Relaxed structures from a DFT study of the reaction CoCp(CO)2* → Co(cyclo[CCHCHCHCH])(CO)2* + H* on Si-terminated CoSi2(111) precovered with 8.1 Cl per nm²

They can include metastable forms and reference structures, such as a clean host or a free molecule. Learned potentials proposed many of the starting structures, and made any amorphous part.

A slab (Cl12Co48Si96), relaxed in rev-vdW-DF2 with the first 72 atoms held:
156
Lattice="13.1029 0 0 -6.5515 11.3475 0 0 0 30" pbc="T T F"
Si 4.368 0 6
Si 10.919 0 6
Si 1.092 1.891 6
Si 7.643 1.891 6
Si -2.184 3.783 6
Si 4.368 3.783 6
Si 1.092 5.674 6
Si 7.643 5.674 6
Si -2.184 7.565 6
Si 4.368 7.565 6
Si -5.46 9.456 6
Si 1.092 9.456 6
Co 2.184 0 6.772
Co 8.735 0 6.772
Co -1.092 1.891 6.772
Co 5.46 1.891 6.772
Co 2.184 3.783 6.772
Co 8.735 3.783 6.772
Co -1.092 5.674 6.772
Co 5.459 5.674 6.772
Co -4.368 7.565 6.772
Co 2.184 7.565 6.772
Co -1.092 9.456 6.772
Co 5.459 9.456 6.772
Si 0 0 7.544
Si 6.551 0 7.544
Si 3.276 1.891 7.544
Si 9.827 1.891 7.544
Si 0 3.783 7.544
Si 6.551 3.783 7.544
Si -3.276 5.674 7.544
Si 3.276 5.674 7.544
Si 0 7.565 7.544
Si 6.551 7.565 7.544
Si -3.276 9.456 7.544
Si 3.276 9.456 7.544
Si 2.184 0 9.088
Si 8.735 0 9.088
Si -1.092 1.891 9.088
Si 5.46 1.891 9.088
Si 2.184 3.783 9.088
Si 8.735 3.783 9.088
Si -1.092 5.674 9.088
Si 5.459 5.674 9.088
Si -4.368 7.565 9.088
Si 2.184 7.565 9.088
Si -1.092 9.456 9.088
Si 5.459 9.456 9.088
Co 0 0 9.861
Co 6.551 0 9.861
Co 3.276 1.891 9.861
Co 9.827 1.891 9.861
Co 0 3.783 9.861
Co 6.551 3.783 9.861
Co -3.276 5.674 9.861
Co 3.276 5.674 9.861
Co 0 7.565 9.861
Co 6.551 7.565 9.861
Co -3.276 9.456 9.861
Co 3.276 9.456 9.861
Si 4.368 0 10.633
Si 10.919 0 10.633
Si 1.092 1.891 10.633
Si 7.643 1.891 10.633
Si -2.184 3.783 10.633
Si 4.368 3.783 10.633
Si 1.092 5.674 10.633
Si 7.643 5.674 10.633
Si -2.184 7.565 10.633
Si 4.368 7.565 10.633
Si -5.46 9.456 10.633
Si 1.092 9.456 10.633
Si 0.005 0.007 12.129
Si 6.568 0.006 12.127
Si 3.28 1.902 12.132
Si 9.839 1.891 12.137
Si 6.544 3.788 12.134
Si -3.269 5.681 12.145
Si 3.253 5.672 12.141
Si -0.002 7.561 12.136
Si 6.547 7.567 12.125
Si -3.262 9.45 12.126
Si 3.283 9.466 12.129
Si 0.002 3.795 12.151
Co 4.394 0.018 12.995
Co 10.947 0.026 13.023
Co 1.105 1.903 13.01
Co 7.665 1.914 13.003
Co -2.171 3.795 13.007
Co 4.348 3.793 13.031
Co 7.637 5.689 13.018
Co -2.171 7.575 13.038
Co 4.362 7.572 13.015
Co -5.448 9.468 12.997
Co 1.116 9.472 13.013
Co 1.067 5.68 13.066
Si 8.753 0.009 13.539
Si 5.475 1.899 13.522
Si 8.745 3.789 13.54
Si 5.446 5.671 13.539
Si -4.368 7.567 13.532
Si 2.175 7.564 13.544
Si -1.079 9.463 13.524
Si 5.458 9.455 13.513
Si -4.341 11.331 13.507
Si -1.087 1.902 13.579
Si 2.162 3.775 13.598
Si -1.129 5.671 13.639
Si 0.716 1.096 15.171
Si 7.258 1.17 15.285
Si 3.922 2.993 15.275
Si 10.549 3.066 15.285
Si 0.609 4.895 15.295
Si 7.181 4.925 15.253
Si 3.921 6.82 15.252
Si -2.655 6.871 15.316
Si 7.186 8.727 15.251
Si 0.684 8.761 15.262
Si -2.601 10.626 15.261
Si 3.986 10.648 15.302
Co 5.065 1.132 15.571
Co 8.342 3.047 15.61
Co 4.981 4.891 15.618
Co 1.719 6.793 15.63
Co 8.236 6.826 15.583
Co -1.527 8.732 15.59
Co 4.996 8.689 15.557
Co -4.788 10.566 15.586
Co 1.796 10.613 15.608
Co 11.665 1.159 15.712
Co 1.713 2.983 15.743
Co -1.585 5.024 15.829
Si 2.823 4.926 16.472
Si 2.884 1.08 16.616
Si 9.423 1.164 16.63
Si 6.124 3.015 16.597
Si 9.242 4.979 16.627
Si 6.076 6.796 16.604
Si -0.406 6.971 16.632
Si -3.732 8.709 16.616
Si 2.845 8.703 16.608
Si 6.142 10.525 16.626
Si -0.41 10.601 16.605
Si -0.135 2.443 17.16
Cl -1.136 4.201 17.908
Cl 3.253 1.005 18.644
Cl 9.462 1.222 18.697
Cl 6.134 3.06 18.66
Cl 9.071 5.078 18.688
Cl 5.971 6.722 18.664
Cl -0.349 7.162 18.694
Cl -3.684 8.699 18.678
Cl 2.85 8.699 18.672
Cl 6.071 10.145 18.652
Cl -0.295 10.669 18.662
Cl 0.235 1.838 19.114
